dielectric-dependent range-separated hybrid r2SCAN gives the Mo adatom adsorbed above the outer S atomic plane of free-standing monolayer Janus 2H-MoSSe (remark: the same atoms are lower as another defect; a charge is only barely stable; such values missed their lab check) a trap level Et − Ev (1-/0) of 2.57 eV, a trap depth Ec − Et (1-/0) of 0.02 eV and a (0/-1) charge transition level relative to the vacuum level of -3.76 eV.